Simulation summary

- Zr5Sb4 (space group P63/mcm): DFT (r2SCAN) lattice parameter a 8.825 angstrom, c 5.941 angstrom
- loss of Cl⁻ from GaCl2(NC4H8) on gas-phase electron attachment to leave neutral GaCl(NC4H8), ligand: pyrrolidino: r2SCAN-D4//ωB97X-D3(BJ) (remark: not checked against measurements) thermochemical threshold at 0 K 0.73 eV
- bare CoSi2(111) slab whose topmost trilayer is Si–Co–Si, C atom (bonded to O and Mo; one of 5 alike) of intact adsorbed Mo(CO)6, coverage 0.91 per nm²: RPBE ΔSCF on r2SCAN+rVV10 geometries (remark: not checked against measurements; at best metastable, as a reacted form is lower) C 1s core-level shift (work function of the adsorbate-free surface added) with respect to C bound to O and Mo in gaseous molybdenum hexacarbonyl -2.03 eV
- low-density a-InGaZnO4 (ρ = 5.53 g/cm³), Ga atom (bonded to 4 O; 3.37 Å from the defect) at interstitial H (charge -1; as a hydroxyl; nearest metals Ga at 2.4 Å, Zn at 2.5 Å, In at 3.1 Å, Ga at 3.4 Å and Zn at 3.6 Å): LAK on r2SCAN geometries (remark: such values missed their lab check; a learned potential made the glass; metals trap two of the electrons, and in HSE06 such forms are almost never as stable as charge +1; includes a lasting rearrangement of the glass) ⁷¹Ga quadrupole coupling constant (C_Q) 15.6 MHz
- amorphous SiO2 surface bearing 4.1 OH groups per nm², reaction O-H* + HfCp2Cl2 → O-Hf(C5H5)Cl2* + CpH (HfCp2Cl2 = dichlorobis(cyclopentadienyl)hafnium), 1.45 nm² cell: rev-vdW-DF2//r2SCAN+rVV10 (remark: r2SCAN+rVV10 missed its lab check on barriers; a higher saddle may lie on the way; one patch of a glass that a learned potential made; the slab has a lower form) transition-state energy referenced to the reactants at infinite separation 0.21 eV
- otherwise Cl-covered Si(001)-2×1, reaction GeH3CH3(g) → GeH2CH3* + H* (dissociative adsorption) at the two atoms of one dimer (bare Si and bare Si), 2.36 nm² cell: r2SCAN+rVV10 (remark: not checked against measurements) ΔE_ads before reaction (negative if bound) -0.83 eV, product energy referenced to the separated reactants -2.66 eV
- amorphous In2O3 (a-In2O3), O atom (bonded to 4 In; 3.00 Å from the defect) at interstitial H (charge +1; as a hydroxyl; nearest metals In at 2.7 Å, In at 2.7 Å, In at 2.8 Å, In at 3.1 Å and In at 3.3 Å): DFT (r2SCAN) (remark: such values missed their lab check; a learned potential made the glass; includes a lasting rearrangement of the glass) NQCC C_Q for ¹⁷O -3.22 MHz, electric-field-gradient (EFG) asymmetry η 0.43
- tetragonal Sn2Sc (space group I4_1/amd, no. 141), r2SCAN structure: r2SCAN + Boltzmann transport with a constant mean free path (remark: not checked against measurements) [ρ(B) − ρ(0)]/ρ(0) (orbital, B ⊥ J, mean of three axes, Bλ = 100 T nm) 4.4 %, [ρ(B) − ρ(0)]/ρ(0) (orbital, B ⊥ J, mean of three axes, Bλ = 1000 T nm) 91 %, orbital Δρ_∥/ρ_0 averaged over three axes at Bℓ = 100 T·nm 1.8 %, orbital Δρ_∥/ρ_0 averaged over three axes at Bℓ = 1000 T·nm 24 %
- tetragonal Nb5Ba2O9 (space group P4/mmm, no. 123), r2SCAN structure: PBEsol + Boltzmann transport with a constant mean free path (remark: the same calculation in r2SCAN missed its lab check; so anisotropic that a polycrystal's value can lie far from the mean) single-band carrier concentration at 295 K from the absolute value of the mean R_H 1.76 ×10²² cm⁻³, μ_H(295 K) per nm of mean free path 1.25 cm² V⁻¹ s⁻¹
- loss of Cl⁻ from NbO2Cl on gas-phase electron attachment to leave neutral NbO2: B2GP-PLYP-D3(BJ)//ωB97X-D3(BJ) (remark: not checked against measurements) thermochemical threshold at 0 K 1.18 eV
- reaction CuCl* → Cu* + Cl* on Al-terminated θ-CuAl2(001) precovered with 6.8 CH3 per nm², 1.46 nm² cell: optB88-vdW//rev-vdW-DF2 (remark: the same calculation in rev-vdW-DF2 missed its lab check on clean surfaces' barriers; the saddle has no imaginary mode on a rigid slab; the surface itself rearranges; the layer rearranges into a higher form than its reference, and a lower one may exist) TS energy vs. gas-phase reactant -2.37 eV
- tetragonal MoSi2 (space group I4/mmm, no. 139), nickel on the molybdenum site: PBEsol on r2SCAN geometries (remark: not checked against measurements; may not be converged with the cell's size) defect formation energy of dissolved Ni, chemical potentials fixed by bulk Ni and bulk Mo 2.12 eV